DFT results

[r²SCAN+rVV10] (101)-oriented alpha-cristobalite SiO₂ with 4.9 Q3 Si-OH surface sites per nm², band of the Si-O stretch of O bonded to Mg and Si (one mode per cell) at the reacting site after the step Mg-O-H* + HfCl4 → Mg-O-HfCl3* + HCl (earlier: MgCp2 binds at O-H and loses Cp as CpH, then H2O replaces the grafted group's Cp with OH, releasing CpH), 1.6 nm² cell (remark: not checked against measurements; the product may have lower forms): IR intensity per cell with the field normal to the surface = 150 km/mol
[rev-vdW-DF2] β-Si₃N₄(0001) surface terminated with 6.0 NH₂ and 6.0 NH per nm², band of the antisymmetric deformation of CH3 bonded to N (mixed with the antisymmetric deformation of CH3 bonded to C; scissor of CH2 bonded to C and N; 5 modes per cell) at the reacting site before the step N-Hf(NH2)(NEtMe)2* + NH3 → N-Hf(NH2)2(NEtMe)* + HNEtMe (earlier: Hf(NEtMe)4 binds at N-H and loses NEtMe as HNEtMe, then NH3 replaces the grafted group's NEtMe with NH2, releasing HNEtMe), 1.5 nm² cell (remark: not checked against measurements): IR intensity per cell with the field normal to the surface = 3.2 km/mol